[rev-vdW-DF2] Ge2Ti2Te5 (P-3m1): volume = 25.8 Å³/atom
[PET-OMat-S (machine-learned potential)] Ti2TaC2N (I4mm): volume = 10.4 Å³/atom